Mo2SeTe3 (C2/m), sheet, 2 layers by HSE12 → calculated smallest direct gap 1.643 eV
BiInS (C2/m), sheet, 2 layers by MS-PBEl → calculated smallest direct gap 1.096 eV
beta-B2O3 (Cmc21), (010) surface, 9.2 Å film by DFT (PBEsol) → calculated smallest direct gap 6.410 eV
BiCaI6K (P312), (11-20) surface plane, 11.8 Å film by HSE06 hybrid DFT → calculated smallest direct gap 2.772 eV